{"formula": "antiperovskite potassium auride oxide", "xc": "PBEsol", "shear modulus (VRH average) [GPa]": 12.67, "isotropic Young's modulus in the Voigt–Reuss–Hill (VRH) scheme [GPa]": 31.73, "stiffness matrix element C11 [GPa]": 46.77, "stiffness matrix element C12 [GPa]": 8.58, "stiffness matrix element C44 [GPa]": 9.57}
{"formula": "Mo2RuCu intermetallic", "sg": "P4mm, no. 99", "xc": "PET-OMAD-S (machine-learned potential)", "shear modulus (VRH average) [GPa]": 52.75, "isotropic Young's modulus in the Voigt–Reuss–Hill (VRH) scheme [GPa]": 148.0, "stiffness matrix element C11 [GPa]": 285.7, "stiffness matrix element C12 [GPa]": 250.6, "stiffness matrix element C13 [GPa]": 209.1, "stiffness matrix element C33 [GPa]": 378.4}
{"formula": "Al4 As1 P3", "sg": "P-4m2, no. 115", "xc": "PET-MAD-S 1.6 (machine-learned potential)", "shear modulus (VRH average) [GPa]": 45.80, "isotropic Young's modulus in the Voigt–Reuss–Hill (VRH) scheme [GPa]": 114.5, "stiffness matrix element C11 [GPa]": 146.4, "stiffness matrix element C12 [GPa]": 26.45, "stiffness matrix element C13 [GPa]": 55.80, "stiffness matrix element C33 [GPa]": 117.0}
{"formula": "α-NbPd3", "xc": "PET-OMAD-S (machine-learned potential)", "shear modulus (VRH average) [GPa]": 88.20, "isotropic Young's modulus in the Voigt–Reuss–Hill (VRH) scheme [GPa]": 231.9, "stiffness matrix element C11 [GPa]": 285.8, "stiffness matrix element C12 [GPa]": 175.1, "stiffness matrix element C13 [GPa]": 163.6, "stiffness matrix element C33 [GPa]": 301.2}
{"formula": "rocksalt strontium sulfide", "sg": "Fm-3m, no. 225", "xc": "PBEsol", "shear modulus (VRH average) [GPa]": 34.65, "isotropic Young's modulus in the Voigt–Reuss–Hill (VRH) scheme [GPa]": 85.45, "stiffness matrix element C11 [GPa]": 122.9, "stiffness matrix element C12 [GPa]": 18.55, "stiffness matrix element C44 [GPa]": 26.20}
{"formula": "antiperovskite Sc3InC", "sg": "Pm-3m, no. 221", "xc": "PBEsol", "shear modulus (VRH average) [GPa]": 87.77, "isotropic Young's modulus in the Voigt–Reuss–Hill (VRH) scheme [GPa]": 206.2, "stiffness matrix element C11 [GPa]": 230.7, "stiffness matrix element C12 [GPa]": 42.94, "stiffness matrix element C44 [GPa]": 83.91, "polycrystalline Poisson's ratio ν (Hill average)": 0.174}
{"formula": "face-centered cubic silver", "xc": "PET-OMAD-S (machine-learned potential)", "shear modulus (VRH average) [GPa]": 40.62, "isotropic Young's modulus in the Voigt–Reuss–Hill (VRH) scheme [GPa]": 108.8, "stiffness matrix element C11 [GPa]": 148.2, "stiffness matrix element C12 [GPa]": 94.60, "stiffness matrix element C44 [GPa]": 53.71, "highest zone-center phonon frequency of the computed cell [cm-1]": 174.1, "expt.": "shear modulus = 30.3 GPa (fcc), Young's modulus = 75.8 GPa (fcc), C11 = 119 GPa (single crystal), C12 = 90 GPa (fcc, single crystal), C44 = 46.1 GPa (single crystal)"}
{"formula": "HfAg2In intermetallic", "sg": "Fm-3m, no. 225", "xc": "PET-OMAD-S (machine-learned potential)", "shear modulus (VRH average) [GPa]": 24.77, "isotropic Young's modulus in the Voigt–Reuss–Hill (VRH) scheme [GPa]": 69.25, "stiffness matrix element C11 [GPa]": 119.8, "stiffness matrix element C12 [GPa]": 109.3, "stiffness matrix element C44 [GPa]": 59.79, "polycrystalline Poisson's ratio ν (Hill average)": 0.398}